Computed values

[transition-state theory on r2SCAN+rVV10] a-Si3N4 with an areal density of 4.3 per nm² for NH2 and 4.3 per nm² for NH, reaction Mo(CO)6 → MoC6O6(NH2)* (in which the surface's Si-N bond parts, with what it took from the surface in brackets) at a full inhibitor layer of butylamine (bound by BuNH2 → C4H11N*; 1.7 per nm²), cell footprint 1.16 nm², gas pressure set to 10 Pa (remark: not checked against measurements; its edge-sharing tetrahedra may be unusually reactive; one patch of a glass that a learned potential made; the product can fall back, so it assumes a further step that takes 1 s; the slab has a lower form; with estimated vibrations): log10 of the site-normalised net rate (s⁻¹) at 150 °C, parallel reactions not considered = -8.6, log10 of the site-normalised net rate (s⁻¹) at 250 °C, parallel reactions not considered = -7.5, log10 of the site-normalised net rate (s⁻¹) at 350 °C, parallel reactions not considered = -7.6
[transition-state theory on ωB97M-V//r2SCAN+rVV10] amorphous SiO2 with 4.1 OH/nm², reaction O-H* + MoO2Cl2 → O-MoO2Cl* + HCl at a full inhibitor layer of benzotriazole (bound by benzotriazole + OH* → C6H4N3* + H2O; 2.1 per nm²), cell footprint 1.45 nm², gas pressure set to 10 Pa (remark: not checked against measurements; one patch of a glass that a learned potential made; the slab has a lower form; with estimated vibrations): log10 of the site-normalised net rate (s⁻¹) at 250 °C, parallel reactions not considered = -3.1, log10 of the site-normalised net rate (s⁻¹) at 400 °C, parallel reactions not considered = -2.5, log10 of the site-normalised net rate (s⁻¹) at 550 °C, parallel reactions not considered = -2.0
[transition-state theory on rev-vdW-DF2//r2SCAN+rVV10] clean Ru(0001), reaction Ru(chd)(CO)3 → Ru(chd)(CO)2* + CO* (Ru(chd)(CO)3 = tricarbonyl(1,3-cyclohexadiene)ruthenium) at a full inhibitor layer of trimethoxy(propyl)silane (bound by Si(nPr)(OMe)3 → SiC6H15O3* + ½ H2; 1.9 per nm²), less one molecule per cell,, cell footprint 1.57 nm², gas pressure set to 10 Pa (remark: not checked against measurements; an unconfirmed saddle; with estimated vibrations): log10 of the site-normalised net rate (s⁻¹) at 150 °C, parallel reactions not considered = 4.2, log10 of the site-normalised net rate (s⁻¹) at 250 °C, parallel reactions not considered = 4.2, log10 of the site-normalised net rate (s⁻¹) at 350 °C, parallel reactions not considered = 4.1
[transition-state theory on ωB97M-V//r2SCAN+rVV10] amorphous Al2O3 with 7.2 OH per nm², reaction O-H* + AlMe2(OiPr) → O-AlMe2* + iPrOH (AlMe2(OiPr) = isopropoxodimethylaluminium) at a full inhibitor layer of aniline (bound by aniline + OH* → C6H6N* + H2O; 4.5 per nm²), less one molecule per cell,, 1.11 nm² cell, gas at 10 Pa (remark: not checked against measurements; an unconfirmed saddle; one patch of a glass that a learned potential made; the slab has a lower form; with estimated vibrations): log10 of the site-normalised net rate (s⁻¹) at 150 °C, parallel reactions not considered = -2.1, log10 of the site-normalised net rate (s⁻¹) at 250 °C, parallel reactions not considered = -2.9, log10 of the site-normalised net rate (s⁻¹) at 350 °C, parallel reactions not considered = -3.3
[transition-state theory on r2SCAN+rVV10] native oxide of molybdenum, modeled as amorphous MoO3 with 4.1 OH per nm², reaction O-H* + HfCl4 → O-HfCl3* + HCl at a full inhibitor layer of (dimethylamino)trimethylsilane (bound by SiMe3(NMe2) + H* → SiC3H9* + C2H7N; 2.7 per nm²), cell footprint 1.46 nm², gas pressure set to 10 Pa (remark: not checked against measurements; a surface atom is drawn up, over an unknown barrier; from a constrained structure, not a true saddle; one patch of a glass that a learned potential made; the products lie above the transition state; with estimated vibrations): log10 of the site-normalised net rate (s⁻¹) at 150 °C, parallel reactions not considered = -0.1, log10 of the site-normalised net rate (s⁻¹) at 250 °C, parallel reactions not considered = 0.4, log10 of the site-normalised net rate (s⁻¹) at 350 °C, parallel reactions not considered = 0.8
[transition-state theory on optB88-vdW//r2SCAN+rVV10] bare W(110), reaction [CH3S]* + MoCl5 → Cl* + [CH3S]MoCl4 at a full inhibitor layer of methanethiol (bound by MeSH → CH3S* + ½ H2; 8.1 per nm²), less one molecule per cell,, 1.48 nm² cell, gas at 10 Pa (remark: not checked against measurements; each molecule is taken to wait as the bound ion; from a constrained structure, not a true saddle; the adsorbed precursor is ionized, so this holds only at about one per cell; the products lie above the transition state; the reference layer relaxed to a lower form; with estimated vibrations): log10 of the site-normalised net rate (s⁻¹) at 250 °C, parallel reactions not considered = -3.8, log10 of the site-normalised net rate (s⁻¹) at 400 °C, parallel reactions not considered = -0.4, log10 of the site-normalised net rate (s⁻¹) at 550 °C, parallel reactions not considered = 1.3
[transition-state theory on r2SCAN+rVV10] TiN(111) with θ(O) = 1 at the next N sites and θ(H) = 1/3 on top of the O, reaction O-H* + MoO2Cl2 → O-MoO2Cl* + HCl, cell footprint 0.93 nm², gas pressure set to 10 Pa (remark: this method missed its lab check on sticking probabilities; crowded by its periodic images; the adsorbed molecule is an ion; the path was followed in a higher electronic state): log10 of the site-normalised net rate (s⁻¹) at 150 °C, parallel reactions not considered = 1.9, log10 of the site-normalised net rate (s⁻¹) at 250 °C, parallel reactions not considered = 2.7, log10 of the site-normalised net rate (s⁻¹) at 350 °C, parallel reactions not considered = 2.2, log10 of the site-normalised net rate (s⁻¹) at 450 °C, parallel reactions not considered = 1.8